Computed values

Task: estimate the r²SCAN+rVV10 result for orthorhombic CuSn3O4 (copper tin oxide) [Pmm2, no. 25].
Answer: near-Fermi-level density of states (DOS, window half-width ≈ 0.2 eV) 0.209 states/eV per atom

Task: estimate the PBEsol result for a slab cut parallel to the (11-20) plane of Ta2C (tantalum carbide) (about 8 Å thick, with niobium in place of the outermost tantalum).
Answer: mean nearest-neighbour (NN) spacing 2.101 Å, thickness t measured between outermost atomic centres 6.041 Å and substituent–host NN distance in the slab 2.071 Å